| Crystal | Symmetry | Functional | Result |
|---|---|---|---|
| BaSb2O4 | C2/m | r²SCAN+rVV10 | electrons per atom (filled shells, O 2p) 5.1; band centre from the valence band top (filled shells, O 2p) -2.39 eV |
| orthorhombic Na3Cu4S4 | Pbam | r2SCAN | electrons per atom (filled shells, Cu 3d) 9.7; band centre from the Fermi level (filled shells, Cu 3d) -2.35 eV; electrons per atom (filled shells, S 3p) 5.1; band centre from the Fermi level (filled shells, S 3p) -3.26 eV |